Calculated properties

We ran r²SCAN+U+rVV10 on hydrazinium nickel sulfate in P-1, no. 2 and found that its C11 is 122 GPa, its C12 is 48.4 GPa, its C13 is 25.0 GPa, its C22 is 69.0 GPa, its C23 is 27.6 GPa and its C33 is 102 GPa.